crystal; symmetry; method; volume [Å3/atom]
SnZn2Rh3; P4/mmm; DFT-r2SCAN; 14.4
Pd2TeSe2; P21/m; DFT-r2SCAN; 22.6